Calculated properties

Q: What does rev-vdW-DF2 give for a single O-for-Si substitution 3.4 Å under the mixed Si–Ti termination of TiSi(210) (axes b < c < a, O relaxes off the site)?
A: The perpendicular height of oxygen measured from the outermost atoms of the clean surface is -3.18 Å, the O offset from the lattice site is 0.83 Å, the nearest O–Ti separation is 1.91 Å, the QTAIM charge of O is -1.30 e and the largest host-lattice atomic displacement u_max is 0.38 Å.

Task: estimate the rev-vdW-DF2 result for Al-terminated Al3Ti(110) with O at the transition state for inward diffusion (O coverage 10.0 nm⁻² (7 per cell), least strongly bound atom between its lowest-energy surface and subsurface (depth ≤ 2.15 Å) sites, others stay on the surface) (remark: the layer reconstructs the surface, and other reconstructions may be lower).
Answer: perpendicular height of oxygen measured from the outermost atoms of the clean surface 0.48 Å, nearest O–Al separation 1.83 Å, shortest distance from this oxygen atom to another oxygen atom of the layer 2.48 Å and QTAIM charge of O -1.68 e